compound & system & functional & remark & result \\
\hline
reconstructed m-HfO$_{2}$(001) with S_O substitutions at 2.8 nm⁻², introduced after reconstruction of the bare surface & recoil ejection of Hf from the surface, Hf kicked along the outward surface normal, bonded by 4 Hf-O and 2 Hf-S bonds, 1.16 Å beneath the topmost atom, 1.06 nm² supercell, T = 0 K & r2SCAN molecular dynamics & not checked against measurements; may be off, as the trajectory didn't conserve energy well; it passes close to another atom & recoil ejection threshold for Hf leaving as HfOS 16.4 eV \\
surface formed when 10.2 Cl atoms per nm² are added to clean Si(100) with p(2×2) dimer buckling & recoil ejection of Si from the surface, kick along the outward normal to the Si atom and not to its ligands, which has 1 Si-Si and 3 Si-Cl bonds to the surface or its ligands and lies 1.03 Å below the highest atom, 1.18 nm² cell at 0 K & r2SCAN molecular dynamics & this method missed its lab check on differences between elements' cohesive energies; it passes close to another atom & recoil ejection threshold for Si leaving as SiCl$_{3}$ 4.23 eV \\
surface formed when 3.1 Br atoms per nm² are added to clean Ge(100) with p(2×2) dimer buckling & recoil ejection of Br from the surface, PKA: outermost Br with 1 Br–Ge bond to the surface, direction: outward normal, cell: 1.28 nm², temperature: 0 K & r2SCAN molecular dynamics & this method missed its lab check on differences between elements' cohesive energies & recoil ejection threshold 3.78 eV; minimum recoil energy for ejection over the removal energy at frozen geometry 1.17 \\